{"formula": "monoclinic HfO2", "sg": "P21/c", "case": "Sc on Hf's site next to a vacancy of O, charge 0, spin 1/2, on the O site with 3 Hf at a mean 2.08 Å, about C1 symmetry, nucleus: Hf with 6 O at 2.03 to 2.22 Å, with the most spin", "xc": "HSE", "spin-up minus spin-down electron count in the atom's Voronoi cell [electrons]": 0.289, "s-orbital spin population in the atom's PAW sphere [electrons]": 0.005, "PAW-sphere p spin population of the atom [electrons]": 0.008, "d contribution to the site's PAW-sphere spin magnetisation [electrons]": 0.116}